The reaction [C7H5O]* + Ru(tmm)(CO)3 → [C7H5O]Ru(tmm)(CO)2* + CO (Ru(tmm)(CO)3 = tricarbonyl(trimethylenemethane)ruthenium) at a full inhibitor layer of benzaldehyde (bound by benzaldehyde → C7H5O* + ½ H2; 2.5 per nm²) on bare Ru(0001) (1.57 nm² cell, gas at 10 Pa) was studied in transition-state theory on rev-vdW-DF2//r²SCAN+rVV10 (remark: not checked against measurements; an unconfirmed saddle; with estimated vibrations), where its log10 of the net turnover frequency in s⁻¹ at 150 °C, neglecting competing reactions equals -14.9, its log10 of the net turnover frequency in s⁻¹ at 250 °C, neglecting competing reactions equals -12.3 and its log10 of the net turnover frequency in s⁻¹ at 350 °C, neglecting competing reactions equals -10.5.
The reaction MoO2Cl* + H2 → MoHOCl(OH)* on amorphous Ta2O5 with 4.7 OH per nm², carrying the product of O-H* + MoO2Cl2 → O-MoO2Cl* + HCl (1.27 nm² cell, gas at 10 Pa) was studied in transition-state theory on optB88-vdW//r²SCAN+rVV10 (remark: not checked against measurements; one patch of a glass that a learned potential made; the adsorbed and transition states count from slightly different forms of the surface; the precursor's own reaction is doubtful; the product can fall back, so it assumes a further step that takes 1 s; the reference surface relaxed to a lower form; the slab has a lower form; with estimated vibrations), where its log10 of the net turnover frequency in s⁻¹ at 150 °C, neglecting competing reactions equals -16.9, its log10 of the net turnover frequency in s⁻¹ at 250 °C, neglecting competing reactions equals -15.8, its log10 of the net turnover frequency in s⁻¹ at 350 °C, neglecting competing reactions equals -15.1 and its log10 of the net turnover frequency in s⁻¹ at 450 °C, neglecting competing reactions equals -14.7.
The reaction O-H* + Ru(cymene)(chd) → O-Ru(cymene)(chd·H)* (Ru(cymene)(chd) = (1,3-cyclohexadiene)(p-cymene)ruthenium) at a full inhibitor layer of acetic acid (bound by AcOH + OH* → C2H3O2* + H2O; 0.7 per nm²) on methyl-terminated amorphous SiO₂ with residual OH (2.8 Si-CH₃ and 1.4 OH per nm²), a model of SiOCH (1.45 nm² supercell, gas pressure 10 Pa) was studied in transition-state theory on rev-vdW-DF2//r²SCAN+rVV10 (remark: not checked against measurements; from a constrained structure, not a true saddle; one patch of a glass that a learned potential made; the product can fall back, so it assumes a further step that takes 1 s; the slab may have a lower form; with estimated vibrations), where its log10 of the net turnover frequency in s⁻¹ at 150 °C, neglecting competing reactions equals -19.3, its log10 of the net turnover frequency in s⁻¹ at 250 °C, neglecting competing reactions equals -17.1 and its log10 of the net turnover frequency in s⁻¹ at 350 °C, neglecting competing reactions equals -16.9.
The reaction EtOH → OEt* + H* (by O-H scission; EtOH = ethanol) on amorphous Al2O3 with 7.2 OH per nm² (1.11 nm² cell, gas at 10 Pa) was studied in transition-state theory on optB88-vdW//r²SCAN+rVV10 (remark: r2SCAN+rVV10 missed its lab check on sticking probabilities; one patch of a glass that a learned potential made; the product can fall back, so it assumes a further step that takes 1 s; the product is barely a minimum; the slab has a lower form; with estimated vibrations), where its log10 of the net turnover frequency in s⁻¹ at 150 °C, neglecting competing reactions equals -6.2, its log10 of the net turnover frequency in s⁻¹ at 250 °C, neglecting competing reactions equals -7.4, its log10 of the net turnover frequency in s⁻¹ at 350 °C, neglecting competing reactions equals -8.4 and its log10 of the net turnover frequency in s⁻¹ at 450 °C, neglecting competing reactions equals -9.1.
The reaction Hf(NMe2)4 → C8H23HfN4* + H* (by C-H scission; Hf(NMe2)4 = tetrakis(dimethylamido)hafnium) at a full inhibitor layer of aniline (bound by aniline → C6H6N* + H*; 4.5 per nm²) on clean TiSi₂(001) with the C54 structure (1.57 nm² supercell, gas pressure 10 Pa) was studied in transition-state theory on optB88-vdW//r²SCAN+rVV10 (remark: not checked against measurements; a higher saddle may lie on the way; assumes that the H is carried off; the inhibitors move aside, over an unknown barrier; the slab has a lower form; with estimated vibrations), where its log10 of the net turnover frequency in s⁻¹ at 150 °C, neglecting competing reactions equals -31.9, its log10 of the net turnover frequency in s⁻¹ at 250 °C, neglecting competing reactions equals -27.2 and its log10 of the net turnover frequency in s⁻¹ at 350 °C, neglecting competing reactions equals -23.9.
Within transition-state theory on optB88-vdW//r²SCAN+rVV10, the reaction Mo(NMe2)4 → Mo(NMe2)3* + NMe2* (with further changes of bonds; Mo(NMe2)4 = tetrakis(dimethylamido)molybdenum) on wurtzite CoO(0001) with 5.7 bridging OH per nm² (a model of cobalt's native oxide) (1.40 nm² cell, gas at 10 Pa) (remark: r2SCAN+rVV10 missed its lab check on sticking probabilities; an electron probably moves on adsorption; includes a rearrangement of the surface; other bonds change too; the product can fall back, so it assumes a further step that takes 1 s; this method nearly closes the oxide's gap; with estimated vibrations) is found to have a log10 of the net turnover frequency in s⁻¹ at 150 °C, neglecting competing reactions of 4.2, a log10 of the net turnover frequency in s⁻¹ at 250 °C, neglecting competing reactions of 4.1, a log10 of the net turnover frequency in s⁻¹ at 350 °C, neglecting competing reactions of 3.8 and a log10 of the net turnover frequency in s⁻¹ at 450 °C, neglecting competing reactions of 2.3.
Within transition-state theory on HSE06-D3(BJ)//r²SCAN+rVV10, the reaction SiH2Cl2 → SiH2Cl* + Cl* (opening one of the surface's Si-Ge bonds) on Si0.5Ge0.5(100)-(2×1), with one Cl on each dimer atom (1.22 nm² cell, gas at 10 Pa) (remark: r2SCAN+rVV10 missed its lab check on sticking probabilities; a lower path may exist; one random arrangement of the alloy; the product can fall back, so it assumes a further step that takes 1 s; with estimated vibrations) is found to have a log10 of the net turnover frequency in s⁻¹ at 150 °C, neglecting competing reactions of -27.0, a log10 of the net turnover frequency in s⁻¹ at 250 °C, neglecting competing reactions of -24.3, a log10 of the net turnover frequency in s⁻¹ at 350 °C, neglecting competing reactions of -22.5 and a log10 of the net turnover frequency in s⁻¹ at 450 °C, neglecting competing reactions of -21.2.
The reaction Hf(NMe2)4 → Hf(NMe2)3* + NMe2* (with further changes of bonds; Hf(NMe2)4 = tetrakis(dimethylamido)hafnium) on (-111) facet of monoclinic HfO₂ bearing 2.3 terminal and 2.3 bridging hydroxyl (OH) groups per square nanometer (1.31 nm² supercell, gas pressure 10 Pa) was studied in transition-state theory on rev-vdW-DF2//r²SCAN+rVV10 (remark: this method missed its lab check on sticking probabilities; other bonds change too; with estimated vibrations), where its log10 of the net turnover frequency in s⁻¹ at 150 °C, neglecting competing reactions equals 3.9, its log10 of the net turnover frequency in s⁻¹ at 250 °C, neglecting competing reactions equals 4.1, its log10 of the net turnover frequency in s⁻¹ at 350 °C, neglecting competing reactions equals 3.6 and its log10 of the net turnover frequency in s⁻¹ at 450 °C, neglecting competing reactions equals 2.0.
The reaction [C2H5S]* + HfCl4 → Cl* + [C2H5S]HfCl3 at a full inhibitor layer of ethanethiol (bound by EtSH → C2H5S* + ½ H2; 6.1 per nm²) on clean Cu(111) surface (1.48 nm² supercell, gas pressure 10 Pa) was studied in transition-state theory on optB88-vdW//r²SCAN+rVV10 (remark: not checked against measurements; a lower path may exist; from a constrained structure, not a true saddle; the separated products may be too high; the top may be a constrained point on the way into the layer; with estimated vibrations), where its log10 of the net turnover frequency in s⁻¹ at 150 °C, neglecting competing reactions equals -10.7, its log10 of the net turnover frequency in s⁻¹ at 250 °C, neglecting competing reactions equals -8.7 and its log10 of the net turnover frequency in s⁻¹ at 350 °C, neglecting competing reactions equals -7.2.
The reaction [C6H5N]H* + InMe3 → [C6H5N]InMe2* + CH4 (InMe3 = trimethylindium) at a full inhibitor layer of aniline (bound by aniline → C6H6N* + ½ H2; 2.6 per nm²) on clean Mo(110) surface (1.54 nm² supercell, gas pressure 10 Pa) was studied in transition-state theory on r²SCAN+rVV10 (remark: not checked against measurements; with estimated vibrations), where its log10 of the net turnover frequency in s⁻¹ at 150 °C, neglecting competing reactions equals -8.2, its log10 of the net turnover frequency in s⁻¹ at 250 °C, neglecting competing reactions equals -6.9 and its log10 of the net turnover frequency in s⁻¹ at 350 °C, neglecting competing reactions equals -6.0.
Within transition-state theory on r²SCAN+rVV10, the reaction O-H* + Hf(MeCp)2Me(OMe) → O-Hf(MeCp)2(OMe)* + CH4 (Hf(MeCp)2Me(OMe) = methoxo(methyl)bis(methylcyclopentadienyl)hafnium) on Cu2O(100) with 5.6 bridging OH per nm² (a model of copper's native oxide) (1.43 nm² cell, gas at 10 Pa) (remark: this method missed its lab check on sticking probabilities; with estimated vibrations) is found to have a log10 of the net turnover frequency in s⁻¹ at 150 °C, neglecting competing reactions of 1.0, a log10 of the net turnover frequency in s⁻¹ at 250 °C, neglecting competing reactions of 0.1, a log10 of the net turnover frequency in s⁻¹ at 350 °C, neglecting competing reactions of -0.5 and a log10 of the net turnover frequency in s⁻¹ at 450 °C, neglecting competing reactions of -0.9.
The reaction [C4H10O3P]* + Mo(cht)(CO)3 → [C4H10O3P]Mo(cht)(CO)2* + CO (Mo(cht)(CO)3 = tricarbonyl(cycloheptatriene)molybdenum) at a full inhibitor layer of butylphosphonic acid (bound by BuPO3H2 → PC4H10O3* + ½ H2; 5.6 per nm²), less one molecule per cell, on clean (100)-oriented TiN surface (1.78 nm² supercell, gas pressure 10 Pa) was studied in transition-state theory on r²SCAN+rVV10 (remark: not checked against measurements; a higher saddle may lie on the way; a spectator ligand has slipped on or left its metal; its electronic state is in doubt; with estimated vibrations), where its log10 of the net turnover frequency in s⁻¹ at 150 °C, neglecting competing reactions equals -36.9, its log10 of the net turnover frequency in s⁻¹ at 250 °C, neglecting competing reactions equals -30.5 and its log10 of the net turnover frequency in s⁻¹ at 350 °C, neglecting competing reactions equals -26.1.
Within transition-state theory on r²SCAN+rVV10, the reaction O-H* + Hf(NMe2)4 → O-Hf(NMe2)3* + HNMe2 (Hf(NMe2)4 = tetrakis(dimethylamido)hafnium) on OH-terminated amorphous InGaZnO₄ (6.9 OH nm⁻²) (1.16 nm² supercell, gas pressure 10 Pa) (remark: this method missed its lab check on sticking probabilities; a lower path may exist; a lower, reacted state exists; one patch of a glass that a learned potential made; the slab has a lower form) is found to have a log10 of the net turnover frequency in s⁻¹ at 150 °C, neglecting competing reactions of 3.9, a log10 of the net turnover frequency in s⁻¹ at 250 °C, neglecting competing reactions of 4.1, a log10 of the net turnover frequency in s⁻¹ at 350 °C, neglecting competing reactions of 4.0 and a log10 of the net turnover frequency in s⁻¹ at 450 °C, neglecting competing reactions of 4.0.
The reaction O-H* + Mo(cht)(CO)3 → O-Mo(CO)3(cht·H)* (Mo(cht)(CO)3 = tricarbonyl(cycloheptatriene)molybdenum) on β-Si₃N₄(0001) surface with OH and NH densities of 6.0 and 6.0 nm⁻², respectively (1.50 nm² supercell, gas pressure 10 Pa) was studied in transition-state theory on HSE06-D3(BJ)//r²SCAN+rVV10 (remark: r2SCAN+rVV10 missed its lab check on sticking probabilities; the product can fall back, so it assumes a further step that takes 1 s; the slab has a lower form; with estimated vibrations), where its log10 of the net turnover frequency in s⁻¹ at 150 °C, neglecting competing reactions equals -9.3, its log10 of the net turnover frequency in s⁻¹ at 250 °C, neglecting competing reactions equals -10.4, its log10 of the net turnover frequency in s⁻¹ at 350 °C, neglecting competing reactions equals -11.2 and its log10 of the net turnover frequency in s⁻¹ at 450 °C, neglecting competing reactions equals -11.8.
The reaction RuCp2 → Ru(C5H5)* + C5H5* (with further changes of bonds, opening one of the surface's Si-Si bonds; RuCp2 = bis(cyclopentadienyl)ruthenium) on H-terminated Si(100)-(2×1), one H per surface dimer atom (1.18 nm² supercell, gas pressure 10 Pa) was studied in transition-state theory on r²SCAN+rVV10 (remark: this method missed its lab check on sticking probabilities; a higher saddle may lie on the way; other bonds change too; the product can fall back, so it assumes a further step that takes 1 s; the saddle covers only part of the step; with estimated vibrations), where its log10 of the net turnover frequency in s⁻¹ at 150 °C, neglecting competing reactions equals -32.5, its log10 of the net turnover frequency in s⁻¹ at 250 °C, neglecting competing reactions equals -28.7, its log10 of the net turnover frequency in s⁻¹ at 350 °C, neglecting competing reactions equals -26.1 and its log10 of the net turnover frequency in s⁻¹ at 450 °C, neglecting competing reactions equals -24.2.
The reaction [C2H3O2]* + MoO2Cl2 → Cl* + [C2H3O2]MoO2Cl* at a full inhibitor layer of acetic acid (bound by AcOH + OH* → C2H3O2* + H2O; 4.5 per nm²), less one molecule per cell, on hydroxylated monoclinic ZrO2(-111), with 4.5 bridging OH per nm² (1.33 nm² cell, gas at 10 Pa) was studied in transition-state theory on optB88-vdW//r²SCAN+rVV10 (remark: not checked against measurements; from a constrained structure, not a true saddle; in the adsorbed product the ligand only bridges to the surface; the constraint may raise the top; the product can fall back, so it assumes a further step that takes 1 s; with estimated vibrations), where its log10 of the net turnover frequency in s⁻¹ at 250 °C, neglecting competing reactions equals -12.9, its log10 of the net turnover frequency in s⁻¹ at 400 °C, neglecting competing reactions equals -10.6 and its log10 of the net turnover frequency in s⁻¹ at 550 °C, neglecting competing reactions equals -11.2.